DFT results

formula; case; method; remark; reverse barrier [eV]
bare Ge(001)-2×1 surface; "reaction InCl3(g) → InCl2* + Cl* (dissociative adsorption; the two halves go to neighbouring atoms of two dimers in one row) at whichever two nearby dimer atoms give the lowest path (bare Ge and bare Ge), 2.56 nm² cell"; rev-vdW-DF2//r²SCAN+rVV10; "r2SCAN+rVV10 missed its lab check on barriers; a lower path may exist; a state with two lone dangling bonds may have a lower, spin-polarized form; other bonds change too; the saddle may be that of another motion"; 0.34